{"formula": "Mn2CoPtNi8", "sg": "P2/m, No. 10", "case": "aluminum replacing nickel (Al_Ni) (site 2 of 5), with 12.5% aluminum", "xc": "PBEsol+SOC", "D(E) averaged from about 0.4 eV below to about 0.4 eV above E_F [states/eV per atom]": 1.220, "net μ_spin per cell [μ_B]": 10.84, "largest on-site spin moment [μ_B]": 3.187, "magnitude of the largest atomic orbital magnetic moment [μ_B]": 0.078}
{"formula": "TaW3S7Se", "sg": "Cm", "xc": "SG4", "D(E) averaged from about 0.4 eV below to about 0.4 eV above E_F [states/eV per atom]": 0.270}
{"formula": "Sn4GeSi7", "sg": "Cm, No. 8", "xc": "MS-B86bl", "D(E) averaged from about 0.4 eV below to about 0.4 eV above E_F [states/eV per atom]": 0.063}
{"formula": "Ir3S8", "sg": "R-3, No. 148", "xc": "DFT (PBEsol)", "D(E) averaged from about 0.4 eV below to about 0.4 eV above E_F [states/eV per atom]": 0.270}
{"formula": "Ti3Ta2NbGeSi2", "sg": "Amm2, No. 38", "xc": "DFT (PBEsol)", "D(E) averaged from about 0.4 eV below to about 0.4 eV above E_F [states/eV per atom]": 0.776, "modulus of rigidity (Hill average) [GPa]": 91.55, "Young's modulus (Voigt–Reuss–Hill average) [GPa]": 235.6, "highest zone-center phonon frequency of the computed cell [cm^-1]": 424.7, "E_mix (ref. Ti3Nb3GeSi2 and Ti3Ta3GeSi2, both P-62m) [meV/atom]": -0.168, "Poisson's ratio (Voigt–Reuss–Hill average)": 0.287}
{"formula": "Ti2RuAl3", "sg": "P63/mmc, No. 194", "xc": "DFT (LDA)", "D(E) averaged from about 0.4 eV below to about 0.4 eV above E_F [states/eV per atom]": 0.977}
{"formula": "ordered InAs0.6Sb0.4", "sg": "C2/m, No. 12", "case": "neutral antimony monovacancy (V_Sb), 30-site supercell", "xc": "MVS", "remark": "doubtful: the run may have ended in a false, metastable or unconverged electronic or spin state", "D(E) averaged from about 0.4 eV below to about 0.4 eV above E_F [states/eV per atom]": 0.283}
{"formula": "Ti5Co", "sg": "P63/mmc, No. 194", "case": "neutral cobalt monovacancy (V_Co), 36-site supercell", "xc": "r²SCAN+rVV10", "remark": "doubtful: the average over energy may be far from the value at the Fermi level itself, and can even change the other way", "D(E) averaged from about 0.4 eV below to about 0.4 eV above E_F [states/eV per atom]": 1.168}
{"formula": "Mn3Ru3ZnP4", "sg": "P-6m2, No. 187", "case": "arsenic replacing phosphorus (As_P) (9-fold site), on 1 of 12 sublattice sites", "xc": "DFT (r2SCAN)", "D(E) averaged from about 0.4 eV below to about 0.4 eV above E_F [states/eV per atom]": 0.442, "spin polarisation in the vicinity of the Fermi level [%]": -10.01, "net μ_spin per cell [μ_B]": 28.21, "largest on-site spin moment [μ_B]": 3.239}
{"formula": "Fe6B2Si", "sg": "Immm, No. 71", "case": "osmium replacing iron (Os_Fe) (10-fold site), on 1 of 24 sublattice sites", "xc": "r²SCAN+rVV10", "D(E) averaged from about 0.4 eV below to about 0.4 eV above E_F [states/eV per atom]": 0.602, "spin polarisation in the vicinity of the Fermi level [%]": -34.48, "net μ_spin per cell [μ_B]": 51.59, "largest on-site spin moment [μ_B]": 2.596}
{"formula": "YWO4", "sg": "Cmmm", "xc": "MS-PBEl", "D(E) averaged from about 0.4 eV below to about 0.4 eV above E_F [states/eV per atom]": 0.393}
{"formula": "MgIr2In", "sg": "Fm-3m", "case": "neutral Mg-on-In antisite, 32-atom cell", "xc": "vdW-DF-C09", "D(E) averaged from about 0.4 eV below to about 0.4 eV above E_F [states/eV per atom]": 0.447}
{"formula": "CsCl-type RhAl", "case": "ruthenium replacing aluminum (Ru_Al), with 6.25% ruthenium", "xc": "DFT (r2SCAN)", "D(E) averaged from about 0.4 eV below to about 0.4 eV above E_F [states/eV per atom]": 0.365, "spin polarisation in the vicinity of the Fermi level [%]": -16.88}
{"formula": "La2ZnSi", "sg": "P21/m, No. 11", "case": "neutral carbon interstitial (C_i), 32-site supercell", "xc": "hybrid DFT (HSE06)", "D(E) averaged from about 0.4 eV below to about 0.4 eV above E_F [states/eV per atom]": 0.682}
{"formula": "Nb8Al", "sg": "Fmmm, No. 69", "case": "neutral niobium monovacancy (V_Nb) (next to 1 Al and 13 Nb), 36-site supercell", "xc": "DFT (PBEsol)", "D(E) averaged from about 0.4 eV below to about 0.4 eV above E_F [states/eV per atom]": 1.070}
{"formula": "Y6C2PS3", "sg": "C2/m, No. 12", "xc": "TASK", "D(E) averaged from about 0.4 eV below to about 0.4 eV above E_F [states/eV per atom]": 0.151}